{"compound": "GaAlP2", "space_group": "I-42d", "system": "point defect C_P", "method": "hybrid DFT (HSE06)", "transition level above valence band (0/-1) [eV]": 0.08, "transition level below conduction band (0/-1) [eV]": 2.20}
{"compound": "MgCdSn2As4", "space_group": "I-4", "system": "point defect Li_Mg", "method": "r²SCAN+rVV10 with HSE06 band edges", "transition level above valence band (0/-1) [eV]": 0.02, "transition level below conduction band (0/-1) [eV]": 0.82}
{"compound": "baddeleyite (ZrO2)", "system": "Vac_O-Vac_O", "method": "PBE0", "remark": "at or just beyond a band edge in HSE06", "transition level above valence band (-2/-3) [eV]": 5.63, "transition level below conduction band (-2/-3) [eV]": 0.34}
{"compound": "Ag2CO3", "space_group": "P21/m", "system": "interstitial Cu", "method": "hybrid DFT (HSE06)", "transition level above valence band (+1/-1) [eV]": 1.51, "transition level below conduction band (+1/-1) [eV]": 0.37}
{"compound": "ZnP2S6", "space_group": "C2/c", "system": "S vacancy, site 8f at 0.13 0.29 0.1", "method": "r²SCAN with HSE06 band edges", "remark": "further charges may be stable", "transition level above valence band (+2/0) [eV]": 0.87, "transition level below conduction band (+2/0) [eV]": 2.18}
{"compound": "α-BeO", "system": "point defect B_Be", "method": "PBE0", "remark": "B_Be(-4) can rearrange into a lower defect; B_Be(-4) may not be converged", "transition level above valence band (-3/-4) [eV]": 9.09}
{"compound": "wurtzite GaN", "space_group": "P63mc", "system": "Mg on Ga's site next to interstitial F", "method": "hybrid DFT (HSE06)", "remark": "Mg_Ga–F_i can rearrange into a lower defect", "transition level above valence band (0/-1) [eV]": 1.27, "transition level below conduction band (0/-1) [eV]": 1.92, "transition level above valence band (-1/-2) [eV]": 1.38, "transition level below conduction band (-1/-2) [eV]": 1.82}
{"compound": "AgCuGeSe3", "space_group": "Cc", "system": "Ge vacancy", "method": "r²SCAN with HSE06 band edges", "remark": "further charges may be stable", "transition level above valence band (0/-2) [eV]": 0.42, "transition level below conduction band (0/-2) [eV]": 0.03}
{"compound": "hexagonal BN", "system": "Be_B-Mg_B", "method": "PBE0", "remark": "the host may rearrange around Be_B–Mg_B(+1); Be_B–Mg_B(0) has rearranged away from the named sites", "transition level above valence band (+1/0) [eV]": 0.67}
{"compound": "1T-HfS2", "space_group": "P-3m1", "system": "point defect Mo_Hf", "method": "r²SCAN+rVV10 with HSE06 band edges", "remark": "further charges may be stable", "transition level above valence band (+2/+1) [eV]": 0.27, "transition level below conduction band (+2/+1) [eV]": 1.59, "transition level above valence band (+1/0) [eV]": 0.45, "transition level below conduction band (+1/0) [eV]": 1.41, "transition level above valence band (0/-1) [eV]": 1.29, "transition level below conduction band (0/-1) [eV]": 0.57}
{"compound": "Sn3O4", "space_group": "P42/mbc", "system": "point defect C_O, site 8h at 0.1 0.62 0", "method": "hybrid DFT (HSE06)", "remark": "further charges may be stable", "transition level above valence band (0/-1) [eV]": 0.89, "transition level below conduction band (0/-1) [eV]": 1.46, "transition level above valence band (-1/-2) [eV]": 1.23, "transition level below conduction band (-1/-2) [eV]": 1.13}
{"compound": "InGeSe", "space_group": "R-3m", "system": "point defect Vac_Ge", "method": "hybrid DFT (HSE06)", "transition level above valence band (0/-1) [eV]": 0.26, "transition level below conduction band (0/-1) [eV]": 0.49, "transition level above valence band (-1/-2) [eV]": 0.51, "transition level below conduction band (-1/-2) [eV]": 0.24}
{"compound": "AgCuAl2Te4", "space_group": "I-42m", "system": "point defect H_i", "method": "r²SCAN+rVV10 with HSE06 band edges", "transition level above valence band (+1/-1) [eV]": 0.43, "transition level below conduction band (+1/-1) [eV]": 1.06}
{"compound": "K6Si2O7", "space_group": "P21/c", "system": "point defect Vac_Si", "method": "r²SCAN with HSE06 band edges", "transition level above valence band (+2/+1) [eV]": 0.04, "transition level below conduction band (+2/+1) [eV]": 5.21, "transition level above valence band (+1/0) [eV]": 1.44, "transition level below conduction band (+1/0) [eV]": 3.81, "transition level above valence band (0/-1) [eV]": 3.01, "transition level below conduction band (0/-1) [eV]": 2.25}
{"compound": "scheelite-type CaMoO4", "system": "point defect Ca_Mo", "method": "r²SCAN with HSE06 band edges", "transition level above valence band (+1/0) [eV]": 1.93, "transition level below conduction band (+1/0) [eV]": 2.95, "transition level above valence band (0/-1) [eV]": 1.99, "transition level below conduction band (0/-1) [eV]": 2.89, "transition level above valence band (-1/-2) [eV]": 2.57, "transition level below conduction band (-1/-2) [eV]": 2.32}
{"compound": "β-Ga2O3", "system": "Al_Ga-S_O", "method": "PBE0", "remark": "Al_Ga–S_O(+6) can rearrange into a lower defect; Al_Ga–S_O(+6) may not be converged; the host may rearrange around Al_Ga–S_O(+4); the host may rearrange around Al_Ga–S_O(+6)", "transition level above valence band (+6/+4) [eV]": 0.89}